Computed values

| compound | symmetry | functional | remark | magnetization M [μB per atom] |
|---|---|---|---|---|
| Zn3Al2Si7Se4 | P-4m2 | DFT-r2SCAN | - | 0.00 |
| Sr₂HgGe | Fm-3m | DFT-r2SCAN | - | 0.00 |
| Ca₂LaGa₃O₈ | Pmc2₁ | DFT-HSE06 | - | 0.00 |
| ZnSn₂TeO₈ | C2/m | SCAN | - | 0.00 |
| Os₄Si₃ | Pnma | DFT-PBEsol | - | 0.00 |
| BN | F-43m | r2SCANh | - | 0.00 |
| RbIrTaO6 | Imm2 | DFT-r2SCAN | - | 0.00 |
| molybdenum disilicide | P6₃/mmc | r2SCAN+D4 | - | 0.00 |
| Sr₂CaLa₂Ce₃O₁₂ | Amm2 | DFT-r2SCAN | - | 0.00 |
| MnIn | P4/mmm | DFT-r2SCAN | - | 0.00 |
| Mo2SiSe4S2 | P-3m1 | r2SCAN+rVV10 | - | 0.00 |
| KMn2Bi2 | I4/mmm | r2SCAN+rVV10 | - | 0.00 |
| Tl2ZnO2 | P3m1 | rev-vdW-DF2 | - | 0.00 |
| Zr₂Mo₂GeC₃ | P6₃/mmc | DFT-r2SCAN | - | 0.00 |
| Na₃MgP | P4/nmm | DFT-r2SCAN | - | 0.00 |
| Cd₃Te₂S | P31m | DFT-r2SCAN | - | 0.00 |
| Sr₃Y₃N₅ | Cm | DFT-PBEsol | - | 0.00 |
| CuB3S4 | C2/m | DFT-r2SCAN | - | 0.00 |
| CuFeTeSe | Pmm2 | DFT-r2SCAN | - | 0.00 |
| Cu₂Ti₃Nb₂O₁₂ | C2 | DFT-HSE06 | - | 0.00 |
| LaNF₂ | Immm | r2SCANh | - | 0.00 |
| CdGa₂GeAs₄ | I-42m | r2SCAN+rVV10 | - | 0.00 |
| KBaMn₃GaAs₄ | P2 | DFT-r2SCAN | the magnetic order is undecided | 0.50 |
| KPrCdS₃ | R3m | DFT-r2SCAN | 4f moments left out | 0.00 |